Calculated properties

Q: What does CCSD(T)//ωB97X-D3(BJ) give for the gas-phase dissociative electron attachment e⁻ + BH2Ph → BH2⁻ + Ph (remark: not checked against measurements; a ground state's spin is unsure)?
A: The thermochemical threshold energy at 0 K is 4.87 eV.

Task: estimate the r²SCAN+rVV10//rev-vdW-DF2 result for Ru(PF₃)₅(ads) → Ru(PF₃)₄(ads) + PF₃(ads) on O-covered Ru(0001), initial O coverage 7.5 atoms nm⁻² (periodic surface cell of 1.59 square nanometres) (remark: the same calculation in rev-vdW-DF2 missed its lab check on clean surfaces' barriers).
Answer: activation barrier from the adsorbed reactant 0.92 eV and energy of the transition state relative to the gas-phase reactant -0.07 eV

Task: estimate the PBEsol ΔSCF on r²SCAN+rVV10 geometries result for a surface Ge atom (bonded to 4 Ge; 1.3 Å below the surface's top heavy atom; one of 8 alike) of dimerized Ge(100) (2×1) with a monolayer of H, one on each dimer atom (remark: a 3p hole stands in for the 3d one).
Answer: core-level Ge 3d5/2 binding energy (from the vacuum level, calibrated to one measured line) 33.70 eV and core-level Ge 3d5/2 binding-energy shift (relative to the substrate's own line) 0.00 eV

Task: estimate the r²SCAN-D4//ωB97X-D3(BJ) result for H⁻ production by DEA to gas-phase HC₃N with NCCC as the neutral fragment (parent molecule: cyanoacetylene) (remark: not checked against measurements).
Answer: thermochemical threshold energy at 0 K 4.97 eV

Task: estimate the ωB97M-V//PBE0-D3(BJ) result for the gas-phase reaction SiEt4 + H2O → SiEt3(OH) + C2H6.
Answer: reaction enthalpy at 298 K -102.1 kJ/mol, Gibbs energy of reaction at 298 K and 1 bar -109 kJ/mol, Gibbs energy of reaction at 500 K and 1 bar -115 kJ/mol and Gibbs energy of reaction at 700 K and 1 bar -120 kJ/mol

Task: estimate the r²SCAN+rVV10 result for HfCl4 adsorbed on a full inhibitor layer of butylamine (bound by BuNH2 → C4H10N* + ½ H2; 6.1 per nm²), less one molecule per cell, on clean (110) facet of W (1.48 nm² periodic slab model) (remark: not checked against measurements).
Answer: molecular adsorption energy (negative if bound) -0.43 eV

Q: What does B3LYP-D4/C-PCM give for the first intermediate in the aqueous cleavage of the Si-O bond of Si(OSiH3)(OH)2-OSiH3 (a cluster model of SiO2) by HF (4 further explicit waters, etchant at 1 mol/L, associative path; at this point: adduct)?
A: The Si-O distance (bond to the leaving group) is 1.766 Å, the Si-F distance (new bond) is 1.747 Å and the angle between the new bond and the bond to the leaving group is 180 degrees.

Q: What does DFT (r2SCAN) give for the 12 O atoms (those within 4 Å of the defect) at an O vacancy holding one H (charge +1; as H on metal; the missing O was bonded to 3 In; nearest metals In at 2.1 Å, In at 2.2 Å, In at 2.3 Å, In at 3.5 Å and In at 3.8 Å) in amorphous In-Ga-Zn oxide (In:Ga:Zn = 10:1:1) (remark: not checked against measurements; a learned potential made the glass; without the cell's charged background, about 0.2 eV higher per unit of positive charge)?
A: The mean initial-state O 1s binding-energy shift (relative to the same atoms without the defect) is 0.18 eV.

Q: What does r²SCAN ΔSCF give for an O atom (neighbours Ga at 1.86 Å (which has 4 O), Zn at 2.09 Å (4 O), In at 2.13 Å (5 O), In at 2.39 Å (6 O)) in amorphous indium gallium zinc oxide with an atomic ratio of In:Ga:Zn = 1:3:2 (no defects, quench #2) (remark: not checked against measurements; a learned potential made the glass)?
A: The core-level O 1s binding-energy shift (relative to its element's mean in the defect-free film) is -0.24 eV.

Task: estimate the B3LYP-D4/C-PCM result for the transition state in the aqueous oxidation of the Ge-H bond of GeH(SiH3)(OH)-H (a cluster model of SiGe) by H2O2 (3 further explicit waters, etchant at 1 mol/L, one-step oxidation; at this point: Ge-O forms, H-O forms, Ge-H breaks, O-O breaks and 4 H transfers).
Answer: Ge-H distance (bond to the leaving group) 1.672 Å, magnitude of the imaginary frequency 910 cm-1, Ge-O distance (forming bond) 2.907 Å and angle between the forming bond and the bond to the leaving group 14 degrees

Task: estimate the rev-vdW-DF2 result for the reaction BI2* → BI* + I* on Cu(111) (remark: this method missed its lab check; no saddle, as the path falls straight to the products).
Answer: energy of the proposed path's top above the adsorbed reactant 0.02 eV

Task: estimate the TASK result for V_O–Se complex near the a-SiO₂/a-InGaZnO₄ interface, model 2 (within non-crystalline InGaZnO₄, 1.2 Å from interface no. 1) (remark: one site in one model; shallow levels aren't counted; its depth differs with its charge).
Answer: stable charge with the Fermi level at the VBM of amorphous InGaZnO4 2 e and stable charge with the Fermi level at the CBM of amorphous InGaZnO4 0.00 e